Formula & Symmetry & Theory & Hole conductivity effective mass (directional harmonic mean) [mₑ] \\
\hline
GaVO4 & Cmmm & revTPSS & 1.755 \\